DFT-r2SCAN run on Sr3Al2O6 (space group I4/mmm) finished: density = 4.83 g/cm³, energy above competing phases = 43 meV/atom, cohesive energy = 5.86 eV/atom
DFT-r2SCAN run on NaW2O6 (space group Fm-3m) finished: formation energy = -2.33 eV/atom